Calculated properties

Crystal	Symmetry	Case	Method	Remark	Result
double perovskite Ba2ScNbO6	Fm-3m	-	MGGAC	doubtful	directional harmonic mean hole mass ⟨1/m_h*⟩⁻¹ 1.388 m_e
hexagonal MoTaC2	P-6m2	sheared by +6.75% between the [0001] and [11-20] axes	MN15-L	-	calculated E_g 0.0 eV
NiV2Si2	P4/mbm	-	PBEsol+DMFT	-	calculated E_g 0.0 eV
tetragonal SnRbTe2	I4/mcm	-	vdW-DF-cx	-	average DOS within approximately ±0.2 eV of the Fermi level 0.339 states/eV per atom